DFT results

formula & space group & system & theory & remark & result \\
\hline
C2Cr3Hf2Ti & P3m1, trigonal & - & DFT-LDA & doubtful: the smearing may have much effect on the result & density of states within about 0.2 eV of the Fermi energy 1.313 states/eV per atom; highest spin magnetic moment among all atomic sites 0.000 μ_B \\
Br3RbV & P63/mmc, hexagonal & - & DFT-LDA & - & magnetic moment per atom 0.60 μB per atom \\
RuRh8 & I4/mmm & +2% biaxial strain in the (001) plane & r²SCAN & - & a-axis length 8.231 Å; lattice constant c 3.734 Å; crystallographic density D_x 12.14 g/cm^3; ⟨d_NN⟩ 2.673 Å; d_min(Rh–first shell) 2.664 Å; longest Rh–neighbour distance in the first coordination sphere 2.774 Å \\
Ba2N2Ru & I4/mmm, tetragonal & - & GGA-PBEsol & - & average volume per atom 21.8 Å3/atom \\
HfN5Sc5 & C2/m, monoclinic & at 6 gigapascals & HSE & - & calculated energy band gap 0.00 eV \\
Co3Ni & I4/mmm, tetragonal & -1% strain applied along the [110] axis & SevenNet-0 (machine-learned potential) & - & elastic strain energy 0.535 meV atom⁻¹; σ (uniaxial, tension positive) -1.719 GPa \\
NSc6 & P-31m, trigonal & using the Sc6O cell parameters & r²SCAN & - & calculated energy band gap 0.00 eV \\
Co2Si6Ti & P-3m1, trigonal & (11-20) biaxial strain, ε_∥ = -3%, ε_⊥ = 0 & r²SCAN & doubtful & elastic strain energy 32.25 meV atom⁻¹ \\
Mo8W & I4/mmm, tetragonal & - & HISS & - & density of states within about 0.2 eV of the Fermi energy 0.378 states/eV per atom \\
AlNiPb & F-43m, cubic & - & r²SCAN & - & density of states within about 0.2 eV of the Fermi energy 0.342 states/eV per atom; ⟨v_F⟩ 9.631 10⁵ m/s; Voigt–Reuss–Hill shear modulus 38.51 GPa; isotropic Young's modulus in the Voigt–Reuss–Hill (VRH) scheme 101.5 GPa; elastic modulus C11 150.6 GPa; elastic modulus C12 63.37 GPa \\
CoPd2PtSi5 & P3m1, trigonal & - & PET-OMat-S (machine-learned potential) & without LO-TO splitting & maximum zone-center phonon frequency (no LO-TO splitting) 395 cm^-1 \\
HfTi2Ga4 & Immm & - & BLYP & doubtful: it includes the strain energy of another functional's geometry & ΔH_f -0.22 eV/atom \\